When Mg-site Au (Au_Mg) in MgO (charge 0, spin 1/2, about D4h symmetry, nucleus: Mg with 6 O at 2.09 to 2.12 Å, 2.99 Å from the atom with the most spin, mean of 4 alike) is calculated with HSE06 (remark: the isotropic part lacks core polarization), the ²⁵Mg A-tensor eigenvalue closest to zero is 0.58 MHz, the magnesium-25 hyperfine interaction along the principal axis of second-strongest coupling is 0.82 MHz and the ²⁵Mg principal hyperfine coupling constant of largest magnitude is 0.95 MHz.